PBE gives the tetragonal AlInCuMn(110) surface in No. 99 (4.2 Å film) (remark: doubtful) a spin polarization near the Fermi level of -41.71 %.
PBEsol predicts that the (10-10) surface of wurtzite GaSb in P63mc (14.9 Å film) has a valence band maximum below the vacuum level of 4.44 eV. Measurements on GaSb (F-43m) find an ionisation energy of 4.8 eV (photoemission threshold).
Stillinger-Weber (force field) predicts that rhombohedral Zn8Hg2SeS5Te4 in No. 160 has an average volume per atom of 24.3 Å3/atom.
WC predicts that the tetragonal VTiO4(100) surface in No. 113 (9.1 Å film) has a largest local spin magnetic moment μ_spin of 1.345 μB.
BLYP predicts that the tetragonal TlCu2Se2(100) surface in No. 139 (3.8 Å film) has a vacuum work function of 4.64 eV.
PBE gives monoclinic Al2In3As2Sb3 in No. 8 a length of lattice vector a of 7.697 angstrom, a b-axis length of 4.444 angstrom and a lattice parameter c of 18.36 angstrom.
PBEsol predicts that a (110)-oriented film of MnO (about 9 Å thick, with Cd for the outermost Mn) has a magnetic moment per atom of 1.42 μB/atom.
MACE-MPA-0 (machine-learned potential) predicts that the (11-20) surface of Ga2AlAs2Sb in P3m1 (6.2 Å film) has a surface energy γ of 0.51 J/m^2.
PBEsol gives La replacing Ca (8-fold site) in monoclinic MgSrCa2Si2 in No. 14 (1 in 8) (remark: doubtful) a total spin magnetic moment of the cell of 0.000 μB and a largest local spin magnetic moment μ_spin of 0.000 μB.
r²SCAN gives a neutral B-on-As antisite in cubic BAs in F-43m (32-atom cell, As-rich) an energy of formation of 2.99 eV.
PBE gives the tetragonal ZrSiSe(100) surface in No. 129 (3.6 Å film) a vacuum work function of 4.63 eV.
PBE gives the pyrite-type IrTe2(001) surface (6.5 Å film) an average nearest-neighbor distance of 2.646 angstrom, a distance between the top and bottom atomic planes of the slab of 4.968 angstrom and a separation of the closest pair of atoms of 2.641 angstrom.
PBE predicts that the monoclinic AlIn2As3(010) surface in No. 9 (19.2 Å film) has a surface energy γ of 0.56 J/m^2.
PBEsol predicts that rhombohedral AlInSc3N5 in No. 160 has a C13 of 99.72 GPa, a C33 of 439.0 GPa, a C44 of 127.5 GPa and an isotropic Poisson ratio (VRH) of 0.230.
PBE gives vacancy-ordered double perovskite Cs2TeI6 an enthalpy of formation of -0.98 eV atom⁻¹.
r²SCAN predicts that monoclinic PdPt5Si3 in No. 5 has a density of states N(E) averaged over approximately EF ± 0.4 eV of 0.269 states/eV per atom.